r2SCAN+rVV10 predicts that the (001) facet of trigonal nickel diselenide (NiSe2) in #164 (no spin) has a surface energy γ of 0.29 J m-2.